DFT results

- ScZrTe [P4/nmm], (001) surface, 7.9 Å film: r2SCAN+SOC work function φ 2.7 eV
- BaSr2Zn [P4mm], (110) surface, 8.5 Å film: HSE06 hybrid DFT work function φ 2.6 eV
- Hf6In2S [Fm-3m], (111) surface, 15.8 Å film: HISS work function φ 4.0 eV
- Pt3TeS2Se3, arsenic substituting for selenium (site 3 of 3) in a sheet, 1 in 9: DFT (PBEsol) (remark: doubtful) work function φ 5.1 eV
- CaMgYZn, (110)-oriented film, about 10 Å thick, with Li for the outermost Ca: vdW-DF3-opt1 work function φ 3.4 eV
- ScRhAu2 [I4/mmm], (100) surface, 7.8 Å film: r2SCAN meta-GGA work function φ 4.3 eV
- CoAg [P3m1], (11-20) surface, 4.0 Å film: HSE12 (remark: doubtful: the cells may be in different spin or electronic states, so their differences needn't come from the stated change) work function φ 4.0 eV
- NiTaO4 [I41md], (100) surface, 9.8 Å film: DFT (PBEsol) work function φ 6.8 eV